DFT results

Formula & Method & Remark & lg(k′/s⁻¹) at 200 °C and 100 Pa coreactant partial pressure, pseudo-first-order & lg(k′/s⁻¹) at 300 °C and 100 Pa coreactant partial pressure, pseudo-first-order & lg(k′/s⁻¹) at 400 °C and 100 Pa coreactant partial pressure, pseudo-first-order \\
\hline
gas-phase reaction BBr3 + NH3 → BBr2(NH2) + HBr & transition-state theory on ωB97M-V//PBE0-D3(BJ) & not checked against measurements; the barrier from the reactants' complex may be much higher & 2.2 & 2.3 & 2.3 \\
gas-phase reaction Zr(OEt)4 + NH3 → Zr(NH2)(OEt)3 + EtOH & transition-state theory on ωB97M-V//PBE0-D3(BJ) & not checked against measurements; the saddle lies below the separated products; the barrier from the reactants' complex may be much higher & -2.3 & -1.5 & -0.9 \\
gas-phase reaction AsH2(tBu) + HF → AsH2F + isobutane & transition-state theory on ωB97M(2)//PBE0-D3(BJ) & not checked against measurements; the barrier from the reactants' complex may be much higher & -22.9 & -18.4 & -15.2 \\
gas-phase reaction MoF6 + NH3 → MoF5(NH2) + HF & transition-state theory on CCSD(T)//PBE0-D3(BJ) & not checked against measurements; the barrier from the reactants' complex may be much higher & -4.8 & -3.4 & -2.5 \\